DFT results

1. Mg9In2Sn (P4/mmm), neutral N interstitial, 24-atom cell: OFR2 density of states within about 0.4 eV of the Fermi energy 0.397 states/eV per atom
2. CaZnHf<sub>2</sub>N<sub>4</sub> (Cmcm), Lu<sub>Ca</sub>, site fraction 1/4: r2SCAN meta-GGA calculated widest DOS gap near the Fermi level E<sub>F</sub> 0.775 eV, calculated HOMO-LUMO gap 0.000 eV
3. Cd3HgS2Te2 (P3m1), (11-20) surface, 8.7 Å film: BEEF-vdW CBM depth below vacuum 4.3 eV
4. ScCu<sub>2</sub>Zn<sub>10</sub> (P-1), neutral V<sub>Zn</sub> (14-fold site), 26-atom simulation cell, with respect to the elemental phases: r2SCAN meta-GGA ΔE<sub>f</sub> 1.1 eV
5. iridium(III) fluoride (R-3c), (11-20)-oriented surface, d<sub>slab</sub> = 12.4 Å: rMS-RPBEl CBM depth below vacuum 5.9 eV
6. Rh<sub>6</sub>NiAl<sub>5</sub> (Cmmm), (010)-oriented surface, d<sub>slab</sub> = 18.8 Å: HISS magnetic moment per atom 0.2 Bohr magnetons per atom
7. CdHg2ZnS4 (I-42m), Ga substituting for Zn, 1 in 4: GGA-PBEsol energy of substitution 0.6 eV
8. dibismuth tetroxide (C2/c), (001)-oriented surface, d<sub>slab</sub> = 14.6 Å: r2SCAN meta-GGA workfunction 6.7 eV
9. Mg2C (Fm-3m), (111) surface, 15.7 Å film: WC valence band maximum below the vacuum level 3.0 eV
10. MgCdZn<sub>2</sub>Se<sub>4</sub> (Pmm2), Be<sub>Mg</sub>, site fraction 1/4: DFT-LDA (remark: doubtful: it includes the strain energy of another functional's geometry) energy of substitution 1.0 eV
11. SnSb<sub>2</sub>Te<sub>4</sub> (R-3m), Co<sub>Sn</sub>, site fraction 1/4: HSE06 hybrid DFT (remark: doubtful: the moment doesn't fit the electron count, so bands are partly filled on this k-mesh) calculated widest DOS gap near the Fermi level E<sub>F</sub> 0.556 eV, calculated HOMO-LUMO gap 0.000 eV, net spin magnetic moment per cell 2.001 μ_B, maximum local spin moment 1.866 μ_B
12. Sc<sub>3</sub>RhAl<sub>3</sub>Si<sub>2</sub> (P-62m), (10-10)-oriented surface, d<sub>slab</sub> = 11.4 Å: vdW-DF3-opt2 workfunction 3.6 eV
13. antiperovskite Sr<sub>3</sub>NSb (Pm-3m): PET-MAD-S 1.6 (machine-learned potential) B<sub>0</sub> 51 GPa
14. Zr10Ti2PdIn3 (Pmm2), far pair: r²SCAN+SOC (remark: doubtful: it includes the strain energy of another functional's geometry) E(pair) − E(isolated defects) -0.085 eV
15. Cu<sub>2</sub>NiIn (P4/nmm): r2SCAN meta-GGA volume per atom 13 Å³ per atom
16. PdAg<sub>5</sub>Sn<sub>2</sub> (P3m1): GGA-PBEsol density of states within about 0.4 eV of the Fermi energy 0.333 states/eV per atom